DFT results

* orthorhombic In5Ga2P5As2 (Imm2, No. 44): SevenNet-0+D3(BJ) (machine-learned potential) θD^el 256.4 K